NSc₂Sn (P6₃/mmc)
functional: v2-sregTM
density of states within about 0.4 eV of the Fermi level: 0.339 states/eV per atom

Ag₃Y₄Zn (P4/mmm)
functional: HISS
density of states within about 0.2 eV of the Fermi level: 0.533 states/eV per atom

Ag₃Al₂Au₃ (P6̄2m), Cu dopant on an Au site, on 1 of 9 sublattice sites
functional: GGA-PBEsol
substitution energy: 0.43 eV

AgAuCu₄Y₆ (I4/mmm)
functional: DFT-LDA
density of states within about 0.4 eV of the Fermi level: 0.746 states/eV per atom

NpRh₃ (R3̄m)
functional: r²SCAN
density of states within about 0.4 eV of the Fermi level: 1.486 states/eV per atom
spin polarisation near the Fermi level: 45.52 %
largest spin moment on one atom: 2.782 μB

graphite (carbon) (P6₃/mmc), substitutional Zn dopant (site 1 of 2), on 1 of 48 sublattice sites
functional: r2SCAN+rVV10
remark: doubtful: the cell's symmetry or starting geometry may have kept it from a lower structure
lattice constant a: 2.492 Å
lattice constant c: 6.661 Å
mean distance from the doped site to its 3 nearest neighbours: 1.736 Å
change in volume per atom: 3.469 %

OII-hafnium dioxide, Ru dopant on a Hf site, on 1 of 8 sublattice sites
functional: GGA-PBEsol
calculated gap between filled and empty levels: 0.063 eV

Pd₂PtRu₃Si₃ (Pm), neutral Pt vacancy, 36-atom host supercell, chemical potentials taken from the elemental phases
functional: GGA-PBEsol
formation energy: 1.52 eV

EuIr₂Si₂ (I4/mmm)
functional: r²SCAN
remark: doubtful: it includes the strain energy of another functional's geometry
formation energy: -1.07 eV/atom

Cl₂PtTe (P1̄), two-dimensional crystal, 1 monolayer
functional: rVV10
formation energy: -0.52 eV/atom

1T-ZrTe2 (P-3m1), Mo substituting for Zr, 1 in 9
functional: r2SCAN+rVV10
substitution energy: 3.03 eV

MoNb₂Si₈W (Cmm2), neutral Nb vacancy (site 1 of 2), supercell of 36 atoms
functional: r²SCAN
density of states within about 0.4 eV of the Fermi level: 0.293 states/eV per atom